Calculated properties

Calculations on the band of the rock of CH3 bonded to C (mixed with the skeletal bend at C bonded to three C and O; skeletal bend at Hf bonded to two Cl and three O; the 5th highest in wavenumber of 5 such; one mode per cell) at the reacting site after the step O-HfCl3* + tBuOH → O-HfCl2(OtBu)* + HCl (earlier: HfCl4 binds at O-H and loses Cl as HCl) on alpha-cristobalite SiO₂ (101) surface carrying 4.9 × 10¹⁴ single silanols/cm² (1.6 nm² cell) with GGA-PBEsol (remark: such values missed their lab check in r2SCAN+rVV10; the product may have lower forms) yield a harmonic vibrational wavenumber ν̃ of 438 1/cm.
Calculations on the Al_Hf-Si_Hf associate in ferroelectric orthorhombic HfO₂ (charge -1, C1 symmetry, local vibrational mode: the highest of 3, mainly a stretch of O-Si) with PBEsol at r2SCAN's lattice (remark: its lab check passed, but had no case like this) yield an ω_harm of 883 1/cm.
Calculations on the band of the N-H stretch of weakly hydrogen-bonded NH bonded to two Si (3 modes per cell) at the reacting site before the step N-H* + HfBr4 → N-HfBr3* + HBr on NH₂/NH-terminated β-Si₃N₄(0001) (6.0 NH₂ nm⁻², 6.0 NH nm⁻²) (1.5 nm² cell) with rev-vdW-DF2 (remark: such values missed their lab check in r2SCAN+rVV10) yield a harmonic band position averaged over modes with intensities as weights of 3260 1/cm.
With r2SCAN+rVV10, we obtain for the band of the O-C stretch of CH3 bonded to O (mixed with the Si-O stretch of O bonded to C and Si; 2 modes per cell) at the reacting site after the step Si-H* + SiPh(OMe)3 → Si-SiPh(OMe)2* + MeOH on Si(100)-(2×1):H with one H bonded to each Si of every dimer (1.2 nm² cell) (remark: the product may have lower forms) a harmonic band position averaged over modes with intensities as weights of 1092 1/cm.
With r2SCAN+rVV10, we obtain for a gain peak (mostly the O-H stretch of OH bonded to Hf and In) in the infrared difference spectrum (after less before, reacting groups only, field normal to the surface, 20 cm-1 line width) of the step O-HfCl3* + H2O → O-HfCl2(OH)* + HCl (earlier: HfCl4 binds at O-H and loses Cl as HCl) on amorphous InGaZnO4 with 6.9 OH per nm² (1.2 nm² cell) (remark: such values missed their lab check in r2SCAN+rVV10; one small patch, and a learned potential made the glass; other bonds also changed, which the equation doesn't show; the product may have lower forms) a harmonic vibrational wavenumber ν̃ of 3757 1/cm.
Calculations on the band of the bend of SiH bonded to three Mo (the higher in wavenumber of 2 such; one mode per cell) at the reacting site before the step Cl* + SiH3* → SiH3Cl (earlier: SiH3Cl dissociates at its bond to Cl) on pristine Mo(110) (1.1 nm² cell) with rev-vdW-DF2 (remark: such values missed their lab check in r2SCAN+rVV10) yield a harmonic vibrational wavenumber ν̃ of 625 1/cm.
Calculations on a gain peak (mostly the C-O stretch of CO bonded to W; the lower in wavenumber of 2 such) in the infrared difference spectrum (after less before, reacting groups only, field normal to the surface, 20 cm-1 line width) of the step W(CO)6 → W(CO)5* + CO* on pristine Ru(0001) (1.0 nm² cell) with r2SCAN+rVV10 (remark: such values missed their lab check in r2SCAN+rVV10; the product may have lower forms) yield a harmonic vibrational wavenumber ν̃ of 2043 1/cm.
Calculations on the band of the symmetric C-H stretch of CH3 bonded to C (2 modes per cell) at the reacting site after the step ZnEt* → Zn* + Et* (earlier: ZnEt2 dissociates at its bond to Et) on pristine Ir(111) (1.0 nm² cell) with r2SCAN+rVV10 (remark: such values missed their lab check in r2SCAN+rVV10; noisy force constants; the product may have lower forms) yield a harmonic band position averaged over modes with intensities as weights of 2951 1/cm, a 0→1 transition wavenumber (Morse oscillator estimate) of 2815 1/cm and a harmonic frequency with H replaced by D of 2119 1/cm.
Calculations on the B_Ga-Cd_Ga associate in wurtzite GaN in P6₃mc, #186 (charge -1, C1 symmetry, local vibrational mode: the 4th highest of 7, in a phonon gap) with r²SCAN (remark: its lab check passed, but had no case like this) yield an ω_harm of 495 1/cm, a harmonic local-mode frequency with boron-10 substituted for the defect's boron-11 atom of 502 1/cm and a harmonic vibrational frequency with one ¹⁴N atom 1.71 Å from the defect's B replaced by ¹⁵N of 489 1/cm.
Calculations on the band of the skeletal bend at Si bonded to three C and O (mixed with the motion of the slab's own bonds; one mode per cell) at the reacting site after the step O-H* + SiMe3(NMe2) → O-SiMe3* + HNMe2 on Si₀.₅Ge₀.₅(100), dimers OH-terminated on Si and H-terminated on Ge, alternating sides along the row (1.2 nm² cell) with rev-vdW-DF2 (remark: one random arrangement of the alloy; the product may have lower forms) yield a harmonic vibrational wavenumber ν̃ of 290 1/cm.
Calculations on the band of the C-H stretch of CH bonded to two C and Ru (4 modes per cell) at the reacting site after the step O-H* + Ru(EtCp)2 → O-Ru(EtCp)* + EtCpH on hydroxylated α-Al₂O₃(0001) (15.3 bridging OH/nm²) (1.4 nm² cell) with r2SCAN+rVV10 (remark: such values missed their lab check in r2SCAN+rVV10; the product may have lower forms) yield a harmonic band position averaged over modes with intensities as weights of 3185 1/cm, a 0→1 transition wavenumber (Morse oscillator estimate) of 3055 1/cm and a harmonic frequency with H replaced by D of 2360 1/cm.
With r2SCAN+rVV10, we obtain for the band of the Ge-H stretch of GeH bonded to three Ge (one mode per cell) beside the reacting site before the step SiH3CH3(g) → SiH2CH3* + H* (at two bonded surface atoms (bare Ge and bare Ge)) on otherwise H-terminated Ge(110) (1.4 nm² cell) a harmonic vibrational wavenumber ν̃ of 2020 1/cm, a 0→1 transition wavenumber (Morse oscillator estimate) of 1939 1/cm and a harmonic frequency with H replaced by D of 1438 1/cm.
With r2SCAN+rVV10, we obtain for the band of the O-H stretch of weakly hydrogen-bonded OH bonded to three La (the lower in wavenumber of 2 such; one mode per cell) at the reacting site before the step O-HfCl3* + H2O → O-HfCl2(OH)* + HCl (earlier: HfCl4 binds at O-H and loses Cl as HCl) on hydroxylated hexagonal La₂O₃(0001) with 10.0 × 10¹⁴ OH per cm² (1.2 nm² cell) (remark: such values missed their lab check in r2SCAN+rVV10; one of several forms of this termination) a harmonic vibrational wavenumber ν̃ of 3677 1/cm and a harmonic frequency with H replaced by D of 2677 1/cm.
With HSE06 at r2SCAN's lattice, we obtain for a Hᵢ center in α-quartz GeO₂ (charge +1, C1 symmetry, local vibrational mode: the highest of 3, mainly a stretch of O-H) (remark: rough, as the stretch pulls hard on its neighbours) an ω_harm of 3357 1/cm.
Calculations on the C_Si-N_C associate in 4H-SiC in P6₃mc, #186 (4H polytype, charge 0, Cs symmetry, local vibrational mode: the 3rd highest of 3, mostly of atoms other than the defect's C and N, in a phonon gap) with HSE06 at r2SCAN's lattice (remark: its lab check passed, but had no case like this) yield an ω_harm of 714 1/cm.
Calculations on the band of the antisymmetric C-H stretch of CH3 bonded to In (4 modes per cell) at the reacting site after the step InMe3 → InMe2* + Me* on pristine Rh(111) (1.0 nm² cell) with GGA-PBEsol (remark: such values missed their lab check in r2SCAN+rVV10; the product may have lower forms) yield a harmonic band position averaged over modes with intensities as weights of 3067 1/cm.
With r²SCAN, we obtain for the N_O-Zr_Sc associate in cubic Sc₂O₃ (charge 0, C1 symmetry, local vibrational mode: the only one) (remark: its lab check passed, but had no case like this) an ω_harm of 756 1/cm and a ν̃_harm (¹⁴N → ¹⁵N at the defect's N) of 741 1/cm.
With RPBE, we obtain for Se on S's site next to interstitial H in 2H-MoS2 in P63/mmc (2H polytype, at the measured lattice, charge 0, C1 symmetry, local vibrational mode: the 2nd highest of 3, a bend or wag of H across its bond to S) an ω_harm of 578 1/cm.
With HSE06 at r2SCAN's lattice, we obtain for the Ca_Zr-Si_Zr associate in m-ZrO₂ (charge -2, C1 symmetry, local vibrational mode: the 3rd highest of 3) (remark: its lab check passed, but had no case like this; may lie within the host's longitudinal optical band) an ω_harm of 829 1/cm.
With r²SCAN, we obtain for the Mo_W-Hᵢ associate in 2H-WSe₂ (2H polytype, at the measured lattice, charge 0, C2v symmetry, local vibrational mode: the 2nd highest of 3) an ω_harm of 1119 1/cm, a vibrational wavenumber in the harmonic approximation using a cell with 72 sites and a single k point of 1106 1/cm and a harmonic frequency with the defect's H replaced by D of 794 1/cm.
Calculations on the Na_Zn-Liᵢ associate in wurtzite ZnO (charge 0, Cs symmetry, local vibrational mode: the highest of 2) with RPBE at r2SCAN's lattice (remark: its lab check passed, but had no case like this; the structure may be metastable in r2SCAN) yield an ω_harm of 650 1/cm.
With PBEsol at r2SCAN's lattice, we obtain for a Cᵢ center in ZB GaAs (charge +1, C2v symmetry, local vibrational mode: the 2nd highest of 2) a vibrational wavenumber in the harmonic approximation using a cell with 64 sites and a single k point of 766 1/cm.